Calculated properties

r2SCAN meta-GGA gives NbSiC2 in R3m (on the lattice of TiSiC2) a near-Fermi-level density of states (DOS, window half-width ≈ 0.2 eV) of 0.401 states/eV per atom and an average electron speed at the Fermi level of 3.667 10⁵ m/s. r2SCAN meta-GGA predicts that AsTa in P6_3/mmc, #194 has a near-Fermi-level density of states (DOS, window half-width ≈ 0.2 eV) of 0.519 states/eV per atom and an average electron speed at the Fermi level of 4.914 10⁵ m/s. HSE06 hybrid DFT gives PtSi in P63/mmc a near-Fermi-level density of states (DOS, window half-width ≈ 0.2 eV) of 0.266 states/eV per atom and an average electron speed at the Fermi level of 12.03 10⁵ m/s. DFT (PBEsol) gives Co2RhTa in P4/mmm, #123 (-2% biaxial strain in the (100) plane) a near-Fermi-level density of states (DOS, window half-width ≈ 0.2 eV) of 0.867 states/eV per atom, an average electron speed at the Fermi level of 3.068 10⁵ m/s, a strain energy per atom of 14.23 meV/atom and an average in-plane stress (σ_xx + σ_yy)/2 (tensile > 0) of -9.113 GPa. r2SCAN meta-GGA gives Co6CrV in P-6m2, #187 a near-Fermi-level density of states (DOS, window half-width ≈ 0.2 eV) of 0.924 states/eV per atom, a G_VRH of 153.4 GPa, a VRH Young's modulus of 390.5 GPa, a single-crystal elastic constant C11 of 510.7 GPa, a single-crystal elastic constant C12 of 183.8 GPa and a single-crystal elastic constant C13 of 156.4 GPa. r2SCAN meta-GGA predicts that Co2LaNSi in Cmcm, #63 has a near-Fermi-level density of states (DOS, window half-width ≈ 0.2 eV) of 0.994 states/eV per atom. r2SCAN+SOC gives Al2U in Fd-3m, #227 (+2.4% uniaxial strain along [001]) a near-Fermi-level density of states (DOS, window half-width ≈ 0.2 eV) of 1.317 states/eV per atom, a maximum local spin moment of 2.338 μ_B and a maximum magnitude of the site-projected orbital moment of 1.810 μ_B. mBEEF predicts that Te2Ti in P6_3mc, #186 (on the lattice of ZrTe2) (remark: doubtful: the average over energy may be far from the value at the Fermi level itself, and can even change the other way) has a near-Fermi-level density of states (DOS, window half-width ≈ 0.2 eV) of 0.458 states/eV per atom. BEEF-vdW predicts that Nb3Ti2Mo2 in R-3m has a near-Fermi-level density of states (DOS, window half-width ≈ 0.2 eV) of 1.173 states/eV per atom. DFT-LDA predicts that Mo2PtSe2Te4 in P-6m2, #187 has a near-Fermi-level density of states (DOS, window half-width ≈ 0.2 eV) of 0.371 states/eV per atom. DFT-LDA predicts that AgAl in Pm-3m (on the lattice of AgIn) has a near-Fermi-level density of states (DOS, window half-width ≈ 0.2 eV) of 0.457 states/eV per atom and an average electron speed at the Fermi level of 9.851 10⁵ m/s. DFT (PBEsol) predicts that MgTa2Pt4Zn in R-3m (on the lattice of MgHf2Pt4Zn) (remark: doubtful: a control may not isolate what it is meant to, or may not be quite as described) has a near-Fermi-level density of states (DOS, window half-width ≈ 0.2 eV) of 0.607 states/eV per atom. PBEsol+SOC gives K2TaBr6 in Fm-3m (+2.4% uniaxial strain along [110]) a near-Fermi-level density of states (DOS, window half-width ≈ 0.2 eV) of 0.833 states/eV per atom. DFT (PBEsol) predicts that Pd2Pt2Si in Cmmm, #65 has a near-Fermi-level density of states (DOS, window half-width ≈ 0.2 eV) of 0.508 states/eV per atom. HSEsol gives B6LaY2 in R-3m, #166 (+3% biaxial strain in the (0001) plane) a near-Fermi-level density of states (DOS, window half-width ≈ 0.2 eV) of 0.327 states/eV per atom. DFT (PBEsol) predicts that Cu4PtRh3 in P2/m, #10 has a near-Fermi-level density of states (DOS, window half-width ≈ 0.2 eV) of 0.876 states/eV per atom. r2SCAN meta-GGA gives Hf4Nb4Mo in I4/mmm (+2.4% uniaxial strain along [100], other dimensions held) a near-Fermi-level density of states (DOS, window half-width ≈ 0.2 eV) of 1.401 states/eV per atom and a uniaxial stress (tension positive) of 4.738 GPa. MS2 predicts that Nb5Mo in P4/mmm has a near-Fermi-level density of states (DOS, window half-width ≈ 0.2 eV) of 1.189 states/eV per atom. DFT (PBEsol) predicts that AgBa2Cu4Sb3 in P-4m2, #115 (remark: doubtful) has a near-Fermi-level density of states (DOS, window half-width ≈ 0.2 eV) of 0.293 states/eV per atom. OFR2 gives BaBiO3 in Pm-3m, #221 (at 4 GPa) a near-Fermi-level density of states (DOS, window half-width ≈ 0.2 eV) of 0.154 states/eV per atom. DFT (PBEsol) gives IrPdPtSi3 in P4mm, #99 a near-Fermi-level density of states (DOS, window half-width ≈ 0.2 eV) of 0.582 states/eV per atom. r2SCAN meta-GGA gives In2LuNi in Cmcm, #63 (+1.2% biaxial strain in the (001) plane) a near-Fermi-level density of states (DOS, window half-width ≈ 0.2 eV) of 0.388 states/eV per atom, a strain energy per atom of 1.858 meV/atom and an average in-plane stress (σ_xx + σ_yy)/2 (tensile > 0) of 1.357 GPa. DFT (PBEsol) gives Hg2Te3Zn in Immm, #71 a near-Fermi-level density of states (DOS, window half-width ≈ 0.2 eV) of 0.524 states/eV per atom. AM05 gives Mn4Pt3 in R3, #146 (remark: not the ground state) a near-Fermi-level density of states (DOS, window half-width ≈ 0.2 eV) of 0.884 states/eV per atom, a spin polarization P close to the Fermi level of -2.95 % and a maximum local spin moment of 3.658 μ_B.